First-principles data

compound & space group & functional & result \\
\hline
Mg3Ir4Ga4 & Immm & r²SCAN & interband ε$_2$ at 0.5 eV 60; interband ε$_2$ at 0.75 eV 46; interband ε$_2$ at 1 eV 39; interband ε$_2$ at 1.25 eV 32; interband ε$_2$ at 1.5 eV 25; interband ε$_2$ at 2 eV 20 \\
BaN2 & I4/mmm & r²SCAN & interband ε$_2$ at 0.5 eV 0.03; interband ε$_2$ at 0.75 eV 2.6; interband ε$_2$ at 1 eV 7.6; interband ε$_2$ at 1.25 eV 30; interband ε$_2$ at 1.5 eV 29; interband ε$_2$ at 2 eV 7.3 \\
Zr$_2$Rh$_{12}$Si$_7$ & P$\bar{3}$ & r²SCAN & interband ε$_2$ at 0.5 eV 66; interband ε$_2$ at 0.75 eV 63; interband ε$_2$ at 1 eV 49; interband ε$_2$ at 1.25 eV 38; interband ε$_2$ at 1.5 eV 34; interband ε$_2$ at 2 eV 25 \\
Ga$_3$Bi & Pm$\bar{3}$m & r²SCAN & interband ε$_2$ at 3 eV 14; interband ε$_2$ at 5 eV 2.2 \\
Ba2LaRh9 & R-3m & r²SCAN & interband ε$_2$ at 0.5 eV 127; interband ε$_2$ at 0.75 eV 57; interband ε$_2$ at 1 eV 45; interband ε$_2$ at 1.25 eV 39; interband ε$_2$ at 1.5 eV 35; interband ε$_2$ at 2 eV 23 \\
SrPd$_9$Ge$_2$ & I4$_1$/amd & r²SCAN & interband ε$_2$ at 3 eV 12; interband ε$_2$ at 5 eV 4.2 \\
Ru$_2$Ge & Pnma & r²SCAN & interband ε$_2$ at 3 eV 19; interband ε$_2$ at 5 eV 9.3 \\
Sr$_3$Mg$_2$Ag$_4$ & C2/m & r²SCAN & interband ε$_2$ at 3 eV 3.1; interband ε$_2$ at 5 eV 2.6 \\
CaIrSn & P4/nmm & r2SCAN+rVV10 & interband ε$_2$ at 0.5 eV 16; interband ε$_2$ at 0.75 eV 5.0; interband ε$_2$ at 1 eV 12; interband ε$_2$ at 1.25 eV 21; interband ε$_2$ at 1.5 eV 21; interband ε$_2$ at 2 eV 16 \\
TbRe$_2$SiC & Cmcm & r²SCAN & interband ε$_2$ at 0.5 eV 58; interband ε$_2$ at 0.75 eV 48; interband ε$_2$ at 1 eV 41; interband ε$_2$ at 1.25 eV 33; interband ε$_2$ at 1.5 eV 28; interband ε$_2$ at 2 eV 22 \\
PbIr$_2$O$_6$ & P$\bar{3}$1m & r²SCAN & interband ε$_2$ at 0.5 eV 45; interband ε$_2$ at 0.75 eV 32; interband ε$_2$ at 1 eV 14; interband ε$_2$ at 1.25 eV 5.6; interband ε$_2$ at 1.5 eV 2.9; interband ε$_2$ at 2 eV 3.3 \\
Cu$_2$Ag$_3$Au$_4$ & C2/m & r²SCAN & interband ε$_2$ at 3 eV 5.8; interband ε$_2$ at 5 eV 4.5 \\
Sr$_8$Pd$_3$Ag$_2$ & Cmmm & r²SCAN & interband ε$_2$ at 0.5 eV 54; interband ε$_2$ at 0.75 eV 33; interband ε$_2$ at 1 eV 32; interband ε$_2$ at 1.25 eV 26; interband ε$_2$ at 1.5 eV 16; interband ε$_2$ at 2 eV 8.5 \\
Mn3Ni5 & Cmmm & r²SCAN & interband ε$_2$ at 3 eV 19; interband ε$_2$ at 5 eV 6.2 \\
Y$_2$Zn$_2$Sn & P4/mbm & r²SCAN & interband ε$_2$ at 3 eV 12; interband ε$_2$ at 5 eV 6.9 \\
MoIr2Ge3 & Pmc21 & r²SCAN & interband ε$_2$ at 0.5 eV 55; interband ε$_2$ at 0.75 eV 39; interband ε$_2$ at 1 eV 30; interband ε$_2$ at 1.25 eV 23; interband ε$_2$ at 1.5 eV 19; interband ε$_2$ at 2 eV 15 \\